DFT-r2SCAN predicts that Ba2 Ni1 P1 in Cmcm has a theoretical density of 5.81 g/cm^3, an atomisation energy per atom of 3.62 eV per atom and a density of states at the Fermi level of 0.44 per eV per atom. DFT-r2SCAN predicts that La3 Ni4 Si4 in I4mm has a theoretical density of 6.28 g/cm^3, a decomposition energy (negative if stable) of 65 meV/atom, an atomisation energy per atom of 5.17 eV per atom and a density of states at the Fermi level of 0.55 per eV per atom. DFT-r2SCAN gives As1 Pm1 Rh1 in I41md a theoretical density of 8.57 g/cm^3, a decomposition energy (negative if stable) of 21 meV/atom and a density of states at the Fermi level of 0.46 per eV per atom. BEEF-vdW predicts that ordered Hf0.5Zr0.5Ge2 in P-1 has a theoretical density of 8.42 g/cm^3 and a density of states at the Fermi level of 0.24 per eV per atom. DFT-r2SCAN gives Al2 O6 Sc1 Y1 in Pmn21 a theoretical density of 4.83 g/cm^3 and an atomisation energy per atom of 6.83 eV per atom. DFT-r2SCAN predicts that Ba1 Pt1 Si1 in P213 has a theoretical density of 8.05 g/cm^3, a decomposition energy (negative if stable) of -172 meV/atom, an atomisation energy per atom of 5.20 eV per atom and a density of states at the Fermi level of 0.21 per eV per atom. r2SCAN+rVV10 gives Li1 Na1 Pt1 Sb1 in F-43m a theoretical density of 8.34 g/cm^3, a decomposition energy (negative if stable) of 121 meV/atom, an atomisation energy per atom of 3.43 eV per atom and a density of states at the Fermi level of 0.35 per eV per atom. DFT-r2SCAN predicts that BaSi2O5 in Pmn21 has a theoretical density of 3.74 g/cm^3, a decomposition energy (negative if stable) of -6 meV/atom and an atomisation energy per atom of 6.37 eV per atom. Measurements on BaSi2O5 (phase not stated) find a density of 3.7 g/cm³ (orthorhombic).